According to r²SCAN, Ce<sub>2</sub>NiN<sub>2</sub> [I4/mmm] has a reflectance at 450 nm of 39 %, a reflectance at 550 nm of 48 %, a reflectance at 633 nm of 47 % and a reflectance at 650 nm of 46 %.

At the r2SCAN+rVV10 level, Al<sub>2</sub>SeSBr<sub>2</sub> [Cm] shows an avg. Bader vol. (Al) of 5.6 Å^3, an avg. Bader vol. (Se) of 37.4 Å^3, an avg. Bader vol. (S) of 35.0 Å^3 and an avg. Bader vol. (Br) of 39.2 Å^3.

According to r²SCAN, Sc<sub>2</sub>IrAgC [P4/mmm] has an ω<sub>p</sub> of 3.41 eV, an rms band velocity at the Fermi level of 6.08 ×10⁵ m/s, a bulk resistivity × electron mean free path of 27.0 ×10⁻¹⁶ Ω m², a smallest principal plasma frequency of 3.35 eV, a Drude plasma energy (maximum over directions) of 3.44 eV and a ρλ along the most favorable axis of 26.6 ×10⁻¹⁶ Ω m².

At the r²SCAN level, Pd3Au2Zn [Cmmm] shows a shortest Pd–Zn bond length of 2.55 Å and a shortest Pd–Au bond length of 2.75 Å.

According to r²SCAN, BaPtO2 [Cmcm] has a slope of E<sub>g</sub> versus pressure of -145 meV/GPa, a calculated band gap volume deformation potential of 8.69 eV, a calculated hydrostatic deformation potential of the lowest direct gap (dE/d ln V) of 8.69 eV and an incompressibility K of 59.7 GPa.

According to r²SCAN, Nb4FeBi2 [I4/mcm] has a calculated band gap E<sub>g</sub> of 0.00 eV.

At the r²SCAN level, TaRuAu [I4mm] shows a ratio of absorption cross-section to particle volume for a small sphere suspended in water at wavelengths of 400 to 700 nm of 6.3 μm²/μm³ and a ratio of absorption cross-section to particle volume for a small sphere suspended in water at wavelengths of 700 to 1350 nm of 2.6 μm²/μm³.

At the r2SCAN+rVV10 level, Ba<sub>2</sub>AgAu<sub>3</sub>Sb<sub>4</sub> [P-4m2] shows an electronic DOS at the Fermi energy of 0.38 per eV per atom.

At the r²SCAN level, glaserite-type Na<sub>2</sub>BaMg(PO<sub>4</sub>)<sub>2</sub> [P-3m1] shows a calculated band gap E<sub>g</sub> of 5.87 eV.

According to r²SCAN, SrY<sub>2</sub>Ir<sub>9</sub> [R-3m] has an average imaginary part of the interband relative permittivity (800–2500 nm) of 56.

At the r2SCAN shifted to the HSE06 gap + SOC level, Cs<sub>4</sub>K<sub>2</sub>BiAs [P-6m2] shows a long-wavelength refractive index of 2.78, a high-frequency dielectric constant ε<sub>∞</sub> of 7.72, an index of refraction at 589 nm of 1.86, a long-wavelength birefringence of 0.074, a birefringence at a wavelength of 589 nm of 0.303 and a threshold energy for direct absorption of 1 per micrometer of 0.70 eV.

According to r²SCAN, Sc2CrTeO8 [Cmmm] has a slope of E<sub>g</sub> versus pressure of 0.5 meV/GPa, a calculated band gap volume deformation potential of -0.10 eV, a calculated hydrostatic deformation potential of the lowest direct gap (dE/d ln V) of -0.19 eV, a d ln μ/d ln V of the magnetic moment μ of 0.58 and an incompressibility K of 192 GPa.

At the r²SCAN level, SrLaPt<sub>2</sub> [Amm2] shows a NN Pt–Pt separation of 2.92 Å, a shortest La–Pt bond length of 3.08 Å and a shortest Sr–Pt bond length of 3.09 Å.

At the r²SCAN level, Sr<sub>2</sub>Ru<sub>3</sub>O<sub>8</sub> [C2/m] shows a modulus of elasticity in shear of 30.5 GPa, a modulus of elasticity in tension of 84.7 GPa, a Poisson's coefficient ν of 0.39, a ρ of 5.60 g/cm^3, an incompressibility K of 124 GPa and a universal anisotropy index A^U of 4.6.

According to r²SCAN, Pd2AuTe3 [P-3m1] has a width of the hyperbolic region of 0.00 eV and an average imaginary part of the interband relative permittivity (800–2500 nm) of 46.

At the r²SCAN level, LuScIn [P6<sub>3</sub>/mmc] shows a reflectance at 450 nm of 44 %, a reflectance at 550 nm of 50 %, a reflectance at 633 nm of 55 % and a reflectance at 650 nm of 56 %.

According to r²SCAN, Pu<sub>5</sub>Pt<sub>3</sub> [P6<sub>3</sub>/mcm] has a ratio of absorption cross-section to particle volume for a small sphere suspended in water at wavelengths of 400 to 700 nm of 15 μm²/μm³ and a ratio of absorption cross-section to particle volume for a small sphere suspended in water at wavelengths of 700 to 1350 nm of 4.2 μm²/μm³.

At the r²SCAN level, Hf<sub>2</sub>CuC [Cmcm] shows a mean net atomic charge of Hf from Bader analysis of 1.65 e, a mean net atomic charge of Cu from Bader analysis of -1.07 e and a mean net atomic charge of C from Bader analysis of -2.23 e.

At the r²SCAN level, La<sub>2</sub>MgPt<sub>4</sub>Sb<sub>3</sub> [P-4m2] shows an ω<sub>p</sub> of 3.72 eV, an rms band velocity at the Fermi level of 5.11 ×10⁵ m/s, a bulk resistivity × electron mean free path of 19.6 ×10⁻¹⁶ Ω m², a smallest principal plasma frequency of 3.34 eV, a Drude plasma energy (maximum over directions) of 3.90 eV and a ρλ along the most favorable axis of 17.3 ×10⁻¹⁶ Ω m².

At the HSE06 level, NaMnBrF<sub>2</sub> [P2<sub>1</sub>/m] shows a size of the largest magnetic moment inside any manganese atomic sphere of 4.14 Bohr magnetons.

According to r²SCAN, Au5Si2Bi2 [P-1] has a reflectance at 450 nm of 59 %, a reflectance at 550 nm of 63 %, a reflectance at 633 nm of 65 % and a reflectance at 650 nm of 66 %.

According to r2SCAN+rVV10 shifted to the HSE06 gap, KCaCdBr5 [C2/c] has a refractive index at 589 nm nearly parallel to a* of 1.77, a refractive index n<sub>b</sub> at 589 nm of 1.78 and a RI at 589 nm (8° from the c axis) of 1.81.

At the r2SCAN+rVV10 level, C<sub>8</sub>H<sub>7</sub>ClO<sub>2</sub>S [P2<sub>1</sub>/c] shows a valence-band hole effective mass at an angle of 10° to a of 5.4 mₑ, a hole effective mass at 10 degrees from the direction perpendicular to the ab plane of 26 mₑ and a hole effective mass along the b axis of 49 mₑ.

At the r²SCAN level, Y<sub>3</sub>Pt<sub>2</sub>Ge<sub>4</sub> [C2/m] shows a DOS at the Fermi level (SOC included) of 0.38 per eV per atom.

According to r2SCAN+U, InCrMo<sub>2</sub>O<sub>8</sub> [P-3m1] has an electron effective mass in the ab plane of 1.4 mₑ and an electron effective mass along the c axis of 22 mₑ.

At the r2SCAN+rVV10 level, Ba<sub>5</sub>Ge<sub>2</sub>Br<sub>2</sub> [Cmce] shows a Ge-site V<sub>zz</sub> of 4.58 ×10²¹ V/m², a (V<sub>xx</sub> − V<sub>yy</sub>)/V<sub>zz</sub> at the Ge site of 0.38, a Ge NQCC (absolute value) of 21.7 MHz, a highest NQR transition frequency for Ge of 3.58 MHz, a Br-site V<sub>zz</sub> of 1.07 ×10²¹ V/m² and a (V<sub>xx</sub> − V<sub>yy</sub>)/V<sub>zz</sub> at the Br site of 0.93.

According to r²SCAN, Sr<sub>2</sub>CrPt<sub>3</sub>As<sub>4</sub> [P-4m2] has a ΔE<sub>f</sub> of -0.83 eV atom⁻¹.

According to r²SCAN, Y2IrPdSi4 [Amm2] has a DOS at the Fermi level (SOC included) of 0.32 per eV per atom.

At the r²SCAN level, MgAg<sub>3</sub>Zn<sub>3</sub> [P6<sub>3</sub>/m] shows an unscreened Drude ħω_p of 7.07 eV, a minimum unscreened ħω_p over polarizations of 6.39 eV, a lowest plasmon frequency of 9.21 eV, a localized surface plasmon resonance quality factor −ε<sub>1</sub>/ε<sub>2</sub> at 633 nm of 1.8, a solar absorptance of an opaque sample of 21 % and a T<sub>lum</sub> (film thickness 10 nm) of 33 %.

At the r2SCAN+rVV10 level, AgInSnSe<sub>4</sub> [I-4] shows a volume of 27.8 A^3/atom.

According to r²SCAN, Ag<sub>2</sub>CuGaS<sub>4</sub> [I-4] has an elastic constant C<sub>16</sub> of -1.0 GPa.

According to r²SCAN, Sr<sub>2</sub>NiPd<sub>4</sub>As<sub>3</sub> [P-4m2] has a volume of 19.3 A^3/atom.